Task: estimate the strained cells' levels (r2SCAN, without spin-orbit coupling) result for BiRhSe (P213) (temperature: 600, bands: hse06, carriers: electrons, doping: 19).
Answer: electron deformation potential 3.2 eV

Task: estimate the r2SCAN result for the (001) surface plane of monoclinic Fe4Co2TeSe5 (Pm, No. 6).
Answer: specific surface energy 0.05 J m-2

Task: estimate the HSE06 result for trigonal Ti2CoBiSr2O9 (P3c1, No. 158).
Answer: calculated electronic band gap 4.00 eV

Q: What does Boltzmann equation in r2SCAN+U, with Al's mass set to 69.7 give for CoAl(BO3)2 (R-3) (temperature: 300, grain: 20, mass of: Al, mass: 69.7)?
A: The κl,avg (300 K, BTE, r2SCAN+U, mass of one element modified) is 37.16 W m⁻¹ K⁻¹, the phonon thermal conductivity κph in the best heat-conducting direction at 300 K with the mass of one atomic species altered (Boltzmann transport, r2SCAN with a Hubbard U correction) is 38.80 W m⁻¹ K⁻¹, the r2SCAN+U BTE phonon thermal conductivity κph in the direction of poorest heat conduction at 300 K, with one element's atomic mass changed is 33.90 W m⁻¹ K⁻¹, the κL,max/κL,min at 300 K with the mass of one element modified (r²SCAN+U, BTE) is 1.14, the average isotopically pure lattice thermal conductivity at 300 K (BTE, r2SCAN+U, atomic mass of one element modified) is 37.50 W m⁻¹ K⁻¹ and the mean relative phonon linewidth at 300 K (BTE, r2SCAN+U, one element's mass changed) is 0.70 %.